When jacobsite (manganese ferrite) (start: r²SCAN) is calculated with spin-polarised G₀W₀@r²SCAN (with PBEsol+U's spin-orbit coupling added), the band gap by G0W0 from r2SCAN with spin-orbit coupling is 1.29 eV, the splitting of the conduction edge between the spins by G0W0 from r2SCAN with spin-orbit coupling is 2.10 eV and the margin from the conduction edge up to the lowest empty d level by G0W0 from r2SCAN with spin-orbit coupling is 0.00 eV.
When ferberite (iron tungstate) (P2/c, monoclinic) (start: r²SCAN) is calculated with spin-polarised G₀W₀@r²SCAN (with r²SCAN+U's spin-orbit coupling added), the band gap by G0W0 from r2SCAN with spin-orbit coupling is 1.11 eV, the splitting of the conduction edge between the spins by G0W0 from r2SCAN with spin-orbit coupling is 0.00 eV and the margin from the conduction edge up to the lowest empty d level by G0W0 from r2SCAN with spin-orbit coupling is 0.00 eV.
When Ni3O4 (Cmmm, orthorhombic) (start: r²SCAN) is calculated with spin-polarised G₀W₀@r²SCAN (with r²SCAN+U's spin-orbit coupling added), the band gap by G0W0 from r2SCAN with spin-orbit coupling is 1.27 eV, the splitting of the conduction edge between the spins by G0W0 from r2SCAN with spin-orbit coupling is 0.00 eV and the margin from the conduction edge up to the lowest empty d level by G0W0 from r2SCAN with spin-orbit coupling is 0.00 eV.
When CoRh2O4 (Fd-3m) (start: r²SCAN) is calculated with spin-polarised G₀W₀@r²SCAN (with r²SCAN+U's spin-orbit coupling added), the band gap by G0W0 from r2SCAN with spin-orbit coupling is 1.85 eV, the splitting of the conduction edge between the spins by G0W0 from r2SCAN with spin-orbit coupling is 0.00 eV and the margin from the conduction edge up to the lowest empty d level by G0W0 from r2SCAN with spin-orbit coupling is 0.00 eV.
When cubic perovskite potassium vanadium trifluoride (start: r²SCAN) is calculated with spin-polarised G₀W₀@r²SCAN (with PBEsol+U's spin-orbit coupling added), the band gap by G0W0 from r2SCAN with spin-orbit coupling is 4.84 eV, the splitting of the conduction edge between the spins by G0W0 from r2SCAN with spin-orbit coupling is 0.00 eV and the margin from the conduction edge up to the lowest empty d level by G0W0 from r2SCAN with spin-orbit coupling is 2.03 eV.